Calculated properties

| compound | space group | case | method | remark | result |
|---|---|---|---|---|---|
| Ti2Ir2Co2ZnIn | P-4m2, no. 115 | magnesium incorporated on the zinc sublattice, sublattice concentration 1/4 | GGA-PBEsol | - | density of states within about 0.4 eV of the Fermi level 0.490 states/eV per atom; spin polarisation near the Fermi level 35.14 %; net spin moment of the cell 4.197 μB; largest spin moment on one atom 0.634 μB |
| W2TiMoTe8 | P-6m2, no. 187 | neutral antisite titanium on the tungsten sublattice, supercell of 36 atoms | HSE | - | density of states within about 0.4 eV of the Fermi level 0.230 states/eV per atom |
| Sr2UCu2S5 | C2/m, no. 12 | - | HSE | - | largest spin moment on one atom 2.051 μB |
| Cs2MgBr4 | I4/mmm | - | HSE | - | calculated band gap 4.89 eV |
| CuZnBi | - | isolated sheet | HSE | - | work function 4.12 eV |
| Cs4RhO4 | I4/m, no. 87 | (100) face, 4.3 Å thick | HSE | not the ground state | largest spin moment on one atom 1.505 μB |
| Mg5Rh4In | P4/mmm, no. 123 | (110) face, 6.6 Å thick | GGA-PBEsol | - | surface energy 1.51 J/m² |
| TaW3S6Se2 | Pmm2, no. 25 | chlorine incorporated on the selenium sublattice, sublattice concentration 1/4 | r²SCAN+D3(BJ) | - | substitution energy -0.74 eV |
| YAlO3 | Pnma | P substituting for O (4-fold site), 4.17% P | GGA-PBEsol | - | net spin moment of the cell 1 μB; largest spin moment on one atom 0.350 μB |
| Co2ZnAl3 | P4/mmm, no. 123 | - | HSEsol | - | calculated band gap 0.00 eV |
| K2HfTaO6 | Fm-3m, no. 225 | neutral hafnium vacancy defect, supercell of 40 atoms | OFR2 | - | density of states within about 0.4 eV of the Fermi level 0.762 states/eV per atom |
| NbW2Mo4 | I4mm, no. 107 | (100) face, 7.9 Å thick | r²SCAN+SOC | doubtful: it includes the strain energy of another functional's geometry | surface energy 3.74 J/m² |
| Sr4CaO5 | I4/m, no. 87 | (001) face, 5.1 Å thick | SCAN+rVV10 | - | ionization potential 3.67 eV |
| HNiOCl | P63mc | (11-20) surface, 5.0 Å film | HSE | - | ionization potential 7.62 eV |
| Co2PtNi2Al5 | P4mm, no. 99 | - | HSE | - | density of states within about 0.4 eV of the Fermi level 0.278 states/eV per atom |
| NaAcFeH6 | P3m1 | neutral Na vacancy, 54-atom cell | MS0 | - | net spin moment of the cell 1 μB; largest spin moment on one atom 0.252 μB |